Calculated properties

Calculations on a neutral Be-on-Ge antisite in Li2Be2GeS (space group P4mm) (24-atom cell, from the pure elements) with DFT (LDA) (remark: doubtful: it includes the strain energy of another functional's geometry) yield a formation enthalpy of 2.5 eV. With DFT (PBEsol), we obtain for a neutral vacancy on the nitrogen sublattice (site 4 of 6) in indium gallium aluminum nitride (InGa4AlN6) (space group P3m1, trigonal) (36-atom supercell, referenced to the pure elements) a formation enthalpy of 3.8 eV. With SCAN, we obtain for a neutral vacancy on the lead sublattice (site 1 of 3) in magnesium lead oxide (MgPb3O4) (space group P4mm, tetragonal) (32-atom supercell, referenced to the pure elements) (remark: doubtful: it includes the strain energy of another functional's geometry) a formation enthalpy of 4.4 eV. Calculations on a neutral boron interstitial in alpha-B (48-atom supercell, referenced to the pure elements) with MS2 (remark: doubtful: it includes the strain energy of another functional's geometry) yield a formation enthalpy of 5.7 eV. Calculations on a neutral vacancy on the zirconium sublattice in F6O4PbZr3 (space group Fm-3m, cubic) (28-atom supercell, referenced to the pure elements) with SevenNet-l3i5 (machine-learned potential) yield a formation enthalpy of 15.5 eV. With DFT (r2SCAN), we obtain for neutral antisite silicon on the tin sublattice (site 2 of 3) in SiSn (space group Imm2, orthorhombic) (supercell of 30 atoms, under silicon-rich conditions) a formation enthalpy of 0.3 eV. Calculations on a neutral vacancy on the ruthenium sublattice in Ru-In compound RuIn2 (space group Fddd, orthorhombic) (supercell of 24 atoms, under indium-rich conditions) with DFT (PBEsol) yield a formation enthalpy of 0.9 eV. With PET-OMat-S (machine-learned potential), we obtain for neutral antisite cadmium on the zinc sublattice (site 2 of 4) in cadmium zinc selenide (CdZn4Se5) (space group Cm, monoclinic) (30-atom supercell, referenced to the pure elements) a formation enthalpy of 0.2 eV. Calculations on a neutral vacancy on the germanium sublattice (site 2 of 5) in CGe5Si4Sn2 (space group P1, triclinic) (24-atom supercell, referenced to the pure elements) with DFT (r2SCAN) (remark: doubtful) yield a formation enthalpy of 1.6 eV. Calculations on a neutral Ag vacancy in AgAuF4 (space group I4/mcm) (24-atom cell, from the pure elements) with DFT (PBEsol) yield a formation enthalpy of 1.2 eV. With DFT (r2SCAN), we obtain for neutral antisite selenium on the indium sublattice (next to 4 Se and 2 Te) in In2SeTe (space group P4/mmm, tetragonal) (32-atom supercell, referenced to the pure elements) (remark: doubtful: it includes the strain energy of another functional's geometry) a formation enthalpy of 1.0 eV. Calculations on a neutral N vacancy (site 7 of 8) in Ge3Si3N8 (space group Pm) (28-atom cell, from the pure elements) with PET-OMat-S (machine-learned potential) yield a formation enthalpy of 2.2 eV. Calculations on a neutral vacancy on the scandium sublattice (site 3 of 3) in scandium indium nitride (Sc5InN6) (space group Cmmm, orthorhombic) (24-atom supercell, referenced to the pure elements) with RPBE (remark: doubtful: it includes the strain energy of another functional's geometry) yield a formation enthalpy of 8.6 eV. With DFT (r2SCAN), we obtain for a neutral vacancy on the tantalum sublattice (site 1 of 3) in zirconium tantalum carbide (ZrTa5C6) (space group P-3m1, trigonal) (48-atom supercell, referenced to the pure elements) a formation enthalpy of 5.4 eV. Calculations on neutral antisite phosphorus on the arsenic sublattice in AsGa4P2Sb (space group R3m, rhombohedral) (32-atom supercell, referenced to the pure elements) with DFT (LDA) (remark: doubtful: it includes the strain energy of another functional's geometry) yield a formation enthalpy of 0.0 eV. With DFT (r2SCAN), we obtain for a neutral O vacancy (site 8 of 8) in Ga2NbSbO8 (space group Cm) (36-atom cell, from the pure elements) (remark: doubtful: it includes the strain energy of another functional's geometry) a formation enthalpy of 5.6 eV.